Computed values

With r²SCAN, we obtain for monoclinic BaHf2S4(12-2) surface (P21/m, no. 11) an electron work function of 2.69 eV. With GGA-PBEsol, we obtain for tetragonal Pt5Cu(118) surface (I4/mmm, no. 139) a surface formation energy of 1.96 J/m^2.